First-principles data

At the r2SCAN on HSE06 geometries level, the complex formed by a Sn substitutional and the Cr interstitial in silicon (charge +1, spin 5/2, about C2v symmetry, nucleus: Cr with 9 Si at 2.48 to 2.78 Å and 1 Sn at 2.84 Å, part of the defect and with the most spin) (remark: not checked against measurements) shows a ⁵³Cr quadrupolar coupling constant CQ of 1.52 MHz.
At the r2SCAN+rVV10 level, a C atom (bonded to H and 2 C; C-C 1.38 to 1.41 Å) of intact adsorbed Pt(MeCp)Me3 on bare GaAs(110) (coverage 0.74 per nm²) (remark: partly dissociated, with a bond stretched by over 18%) shows a carbon–hydrogen bond length of 1.08 Å and a height relative to the topmost heavy atom of the surface before adsorption of 3.2 Å.
According to LAK on r2SCAN geometries, ZnTe (F-43m) with Cl replacing 1.56% of the Te atoms (2.8×10²⁰ cm⁻³) (non-SOC calculation, ordered array of charge-neutral dopants, undoped r2SCAN+rVV10 cell parameters) (remark: not checked against measurements; the conduction band edge is ill-defined) has a change in energy on doping of the lowest level arising from the conduction band edge splitting of -0.273 eV, an unfolded spectral weight of the lowest component of the split conduction band minimum of 48 %, a doping-induced energy shift of the second level from the bottom of the split CB edge manifold of 0.106 eV and an unfolding weight of the second CBM sublevel in order of increasing energy of 46 %.
At the LC-ωPBE-D3(BJ)/SMD//B3LYP-D4 with no outer waters and a literature proton hydration energy level, the aqueous equilibrium [MoO2(HPO4)(OH)(H2O)2]⁻ ⇌ [MoO3(HPO4)]²⁻ + 2 H2O + H⁺ (ligand, in any protonation state: phosphate) (remark: the same calculation in ωB97M-V/SMD missed its lab check; the method's mean absolute error on like measurements is 4.1 log units) shows a negative base-10 logarithm of the acid dissociation constant at 25 °C of 2.5.
According to HISS, the complex formed by a missing Ga atom and the H interstitial in β-gallium(III) oxide in #12 (Ga site type: 4 × O at mean 1.84 Å, spin polarization 2 μB at q = +2 and 1 μB at q = +1) (remark: the same atoms are lower as another defect; one vibration describes it poorly; such values missed their lab check) has a HR factor, q = +2, starting at the q = +1 geometry of 65, an effective phonon energy ħΩ in charge state +2, along the +2/+1 configuration coordinate of 23 meV, a HR factor, q = +1, starting at the q = +2 geometry of 82, an effective phonon energy ħΩ in charge state +1, along the +2/+1 configuration coordinate of 33 meV and a luminescence band width at 0 K for capture of an electron by the defect with charge +2 of 0.52 eV.
At the r²SCAN level, an O atom (bonded to 1 In, 1 Ga and 2 Zn; 2.78 Å from the defect) at an O vacancy holding one H (charge -1; as H on metal; the missing O was bonded to 1 In and 2 Zn; nearest metals Zn at 1.6 Å, Zn at 1.8 Å, In at 1.8 Å, In at 2.8 Å and Zn at 2.8 Å) in non-crystalline In–Ga–Zn oxide with [In]:[Ga]:[Zn] = 1:1:4 (remark: such values missed their lab check; a learned potential made the glass; metals trap two of the electrons, and in HSE06 such forms are almost never as stable as charge +1) shows a C_Q(¹⁷O) of 3.10 MHz and an asymmetry parameter η of the electric field gradient tensor of 0.73.
At the ωB97M-V/SMD//B3LYP-D4 level, the first intermediate in the aqueous cleavage of the Si-O bond of SiF3-OTi(OH)3 (a cluster model of a silicate of Ti) by HF with H3O⁺ (3 further explicit waters, etchant at 1 mol/L, its parts already together, associative path; at this point: adduct) shows a Si(central)–O(leaving) Wiberg index of 0.66, an IAO charge on the central Si atom of 2.05 e and a q_IAO(leaving O) of -0.78 e.
At the transition-state theory on rev-vdW-DF2//r2SCAN+rVV10 level, the reaction PH2C(CH3)3(g) → PH2* + C(CH3)3* (dissociative adsorption; PH2 goes to the Ge rest atom and C(CH3)3 to the Ge adatom) at an adatom and the nearest rest atom (bare Ge and bare Ge) on clean (111) surface of germanium in its 2×2 adatom reconstruction (A = 1.66 nm² per surface cell) (remark: r2SCAN+rVV10 missed its lab check on barriers) shows a log10[k(300 °C)/s⁻¹], starting from the adsorbed state of 0.9, a log10[k(400 °C)/s⁻¹], starting from the adsorbed state of 2.6 and a log10[k(500 °C)/s⁻¹], starting from the adsorbed state of 3.9.